Q: What does PBE+D3(BJ) give for Al1 B7 N8 (P-6m2, #187) (under 2 GPa)?
A: The cell volume per atom is 9.3 Å^3/atom.

Q: What does LAK give for Ga1 N3 Sc2 (P-3m1, #164) (biaxially strained by -1.2% in the (0001) plane)?
A: The cell volume per atom is 10.8 Å^3/atom.

Q: What does AM05 give for Al1 In1 N2 (P3m1, #156)?
A: The theoretical VBM–CBM gap is 0.58 eV.
When Al0.5In0.5N (alloy, wurtzite, P63mc) is measured, the optical gap is 2.56 eV (film, sputtered on sapphire, degenerate n-type 10^20-10^21 cm-3, Burstein-Moss shifted).

Q: What does rVV10 give for S1 Se1 Sn4 Te2 (Pm, #6)?
A: The effective mass of electrons is 0.20 m0.